First-principles data

r2SCAN predicts that rhombohedral cobalt monoboride in R-3m has a formation energy per atom of 0.00 eV/atom.